## Rb2LiBaCl5 (space group I4/mcm)
GGA-PBE results
volume: 28.6 Å³ per atom

## Nb10C7 (space group C2/m)
r²SCAN results
density: 7.60 g/cm³
energy above competing phases: 46 meV/atom
cohesive energy: 7.53 eV/atom
states at Fermi level: 0.34 per eV per atom